PET-OMat-S (machine-learned potential) gives the neutral point defect V_C (next to 5 Hf and 1 Zr) in monoclinic Hf3Zr2C2N3 in Cm (30-atom cell, from the pure elements) an energy of formation of 2.1 eV.
SCAN gives the neutral point defect Li_i in tetragonal PbSe in I4/mmm (under +1% of biaxial strain in the (001) plane, 32-atom cell, Se-rich) (remark: doubtful: it includes the strain energy of another functional's geometry) an energy of formation of -0.5 eV.
MACE-MPA-0 (machine-learned potential) predicts that the neutral point defect V_N (site 3 of 3) in orthorhombic Ti2CN in Amm2 (24-atom cell, from the pure elements) has an energy of formation of 3.1 eV.
PBE predicts that the neutral point defect Ge_i in rhombohedral Ge5Si in R3 (24-atom cell, Si-rich) (remark: doubtful) has an energy of formation of 2.8 eV.
r2SCAN gives the neutral point defect H_i in cubic Ag3CuI4 in P-43m (32-atom cell, from the pure elements) (remark: doubtful: it includes the strain energy of another functional's geometry) an energy of formation of 1.3 eV.
PBEsol gives a neutral Hf vacancy in HfMoCN in P3m1 (36-atom cell, from the pure elements) an energy of formation of 3.1 eV.
PBE gives a neutral Si vacancy in willemite-II Si3N4 in I-43d (28-atom cell, Si-rich) (remark: doubtful: it includes the strain energy of another functional's geometry) an energy of formation of 10.0 eV.
PBE predicts that the neutral point defect V_N (next to 1 Al and 3 Ga) in trigonal GaAlNP in P3m1 (36-atom cell, from the pure elements) has an energy of formation of 3.0 eV.
PBE gives a neutral S vacancy in WS2 in P63/mmc (24-atom cell, S-rich) (remark: doubtful: it includes the strain energy of another functional's geometry) an energy of formation of 2.9 eV.
MACE-MPA-0 (machine-learned potential) predicts that a neutral Ga vacancy in wurtzite GaP in P63mc (36-atom cell, Ga-rich) has an energy of formation of 2.7 eV.
PBEsol predicts that the neutral point defect O_i in monoclinic InGaTe2 in P2/m (24-atom cell, from the pure elements) (remark: doubtful: it includes the strain energy of another functional's geometry) has an energy of formation of -1.2 eV.
PBE predicts that the neutral point defect V_Si (site 1 of 11) in trigonal GeSi11 in P3m1 (48-atom cell, Si-rich) (remark: doubtful) has an energy of formation of 2.8 eV.
PBE gives the neutral point defect V_Ru (site 3 of 3) in hexagonal Ru5Pt in P-6m2 (under +1.5% of biaxial strain in the (0001) plane, 24-atom cell, Ru-rich) an energy of formation of 3.1 eV.
PBE+D3(BJ) predicts that the neutral point defect V_Ga in GaN (36-atom cell, Ga-rich) (remark: doubtful: it includes the strain energy of another functional's geometry) has an energy of formation of 7.3 eV.
LDA predicts that the neutral point defect Se_Ga (site 2 of 2) in γ-GaSe in R3m (under -1% of biaxial strain in the (0001) plane, 28-atom cell, Ga-rich) (remark: doubtful: it includes the strain energy of another functional's geometry) has an energy of formation of 3.9 eV.
r2SCAN predicts that the neutral point defect V_Ga in rhombohedral InGaS3 in R3c (30-atom cell, from the pure elements) (remark: doubtful: it includes the strain energy of another functional's geometry) has an energy of formation of 5.1 eV.